Calculated properties

At the r2SCAN+rVV10 level, one W atom on free-standing monolayer h-BN with a six-atom hole (one ring) whose 6 rim atoms each carry one H (where it lands) shows a shortest W-H distance of 2.47 Å.